With DFT-r2SCAN, we obtain for W2MoSiC4 (P3m1) (P3m1 order with 10% unlike pairs) a formation enthalpy of 0.3 eV/atom.
Calculations on the Sr-Ru-Ga compound SrRu2Ga2 (I4/mmm, No. 139) with TM yield a formation enthalpy of -0.2 eV/atom.
Calculations on Hf2WSi3C6 (P3m1) with DFT-HSE06 (remark: doubtful: it includes the strain energy of another functional's geometry) yield a formation enthalpy of 0.0 eV/atom.
Calculations on SrZnO2 (strontium zinc oxide) (Cmcm, No. 63) with RPA@r2SCAN yield a formation enthalpy of -2.4 eV/atom.
With RPA@r2SCAN, we obtain for CaHfPb2O6 (F-43m) a formation enthalpy of -2.2 eV/atom.
With DFT-r2SCAN, we obtain for Sr2BO3Br (P321, No. 150) a formation enthalpy of -2.9 eV/atom.
Calculations on ordered Sn0.5Si0.5As (I-42d, No. 122) with LAK (remark: doubtful: it includes the strain energy of another functional's geometry) yield a formation enthalpy of 0.2 eV/atom.
With RPA@r2SCAN, we obtain for ScNi2Cd (Fm-3m) a formation enthalpy of -0.3 eV/atom.
Calculations on CdTi2C (cadmium titanium carbide) (R-3m, No. 166) with DFT-r2SCAN yield a formation enthalpy of -0.7 eV/atom.
With DFT (LDA), we obtain for the Hf-Pd compound Hf5Pd2 (I4/mmm, No. 139) (remark: doubtful: it includes the strain energy of another functional's geometry) a formation enthalpy of -0.3 eV/atom.
With DFT-r2SCAN, we obtain for ZrFeS2 (Pmma) (remark: not the ground state) a formation enthalpy of -1.1 eV/atom.
With DFT-r2SCAN, we obtain for TaPtS4 (tantalum platinum sulfide) (P2/m, No. 10) (remark: doubtful: it includes the strain energy of another functional's geometry) a formation enthalpy of -0.7 eV/atom.
Calculations on Hf2GeAs3 (P-4m2, No. 115) with PET-MAD-S 1.6 (machine-learned potential) yield a formation enthalpy of -0.8 eV/atom.
With PET-OMat-S (machine-learned potential), we obtain for Rb2ZnCdAs2 (rubidium zinc cadmium arsenide) (P-4m2, No. 115) a formation enthalpy of -0.4 eV/atom.
Calculations on the V-Ir compound VIr3 (I4/mmm, No. 139) with r2SCAN+rVV10 yield a formation enthalpy of -0.4 eV/atom.
Calculations on TaO2 (tantalum oxide) (Fm-3m, No. 225) with DFT-HSE06 (remark: doubtful: it includes the strain energy of another functional's geometry) yield a formation enthalpy of -2.3 eV/atom.
With r2SCAN+rVV10, we obtain for Pb3SiC6 (R3m, No. 160) a formation enthalpy of 1.5 eV/atom.
Calculations on Mo2WSe4Te2 (P-6m2, No. 187) with HSE06+D3(BJ) (remark: doubtful: it includes the strain energy of another functional's geometry) yield a formation enthalpy of -0.5 eV/atom.
Calculations on Ni5CuP (nickel copper phosphide) (P4/mmm, No. 123) with DFT-r2SCAN yield a formation enthalpy of -0.2 eV/atom.
Calculations on LaCoAs (lanthanum cobalt arsenide) (I41md, No. 109) with r2SCAN+rVV10 yield a formation enthalpy of -0.9 eV/atom.
Calculations on Sr2UMnO6 (Fm-3m) with DFT-r2SCAN yield a formation enthalpy of -3.1 eV/atom.
Calculations on MnPt7 (I4/mmm) with DFT-r2SCAN (remark: doubtful: it includes the strain energy of another functional's geometry) yield a formation enthalpy of -0.3 eV/atom.
With DFT-PBEsol, we obtain for Zr5Ni2Pd (P-4m2) a formation enthalpy of -0.2 eV/atom.
With DFT-HSE06, we obtain for the Zr-Pt-Ga compound Zr4PtGa (I422, No. 97) (remark: doubtful: it includes the strain energy of another functional's geometry) a formation enthalpy of -0.7 eV/atom.
With BEEF-vdW, we obtain for Sc3Ru4Sb (scandium ruthenium antimonide) (R-3m, No. 166) a formation enthalpy of -0.6 eV/atom.
Calculations on GaHf4GeC2 (P-6m2, No. 187) with rSCAN (remark: doubtful: it includes the strain energy of another functional's geometry) yield a formation enthalpy of -0.9 eV/atom.
With WC, we obtain for V2Mn3CoGe2 (vanadium manganese cobalt germanide) (R3m, No. 160) (remark: doubtful: it includes the strain energy of another functional's geometry) a formation enthalpy of -0.3 eV/atom.
With RPA@r2SCAN, we obtain for TeSe (Fm-3m, No. 225) (remark: doubtful: it includes the strain energy of another functional's geometry) a formation enthalpy of 0.2 eV/atom.
With DFT-r2SCAN, we obtain for Sc3CrN4 (scandium chromium nitride) (P2/c, No. 13) (remark: not the ground state) a formation enthalpy of -1.9 eV/atom.
Calculations on Tl3MnCl5 (I4/mcm) with DFT-PBEsol yield a formation enthalpy of -1.0 eV/atom.
Calculations on In6PBi2Sb3 (Cm, No. 8) with PET-OMat-S (machine-learned potential) yield a formation enthalpy of -0.1 eV/atom.
With r2SCAN+D3(BJ), we obtain for Bi2Se2ICl (P3m1, No. 156) a formation enthalpy of -0.7 eV/atom.